{"formula": "wurtzite AlN", "sg": "P63mc", "case": "interstitial Al, charge -1, C1 symmetry", "xc": "r2SCAN", "remark": "the structure may be metastable in r2SCAN; the structure changed as it relaxed", "shortest Al–N bond length at the defect [Å]": 1.829, "net μ_spin [Bohr magnetons]": 0}